## leonardsenite (MgAlF5·2H2O)
DFT-r2SCAN results
rms vibrational amplitude of O in the a direction at 298 K: 0.113 angstrom
√⟨u_b²⟩ of O at 298 K: 0.164 angstrom
u_rms of O along c at 298 K: 0.102 angstrom
rms vibrational amplitude of H in the a direction at 298 K: 0.151 angstrom
√⟨u_b²⟩ of H at 298 K: 0.232 angstrom
u_rms of H along c at 298 K: 0.171 angstrom

## Sr2Cu(BO3)2 [P21/c]
DFT-r2SCAN results
ω_max: 1383 cm-1
highest LO phonon frequency at Γ: 1383 cm-1
first moment of the normalized phonon density of states: 466 cm-1
Debye temperature Θ_D based on the mean phonon frequency ⟨ω⟩: 895 K
largest phonon DOS gap: 238 cm-1
vibrational zero-point energy: 86.7 meV/atom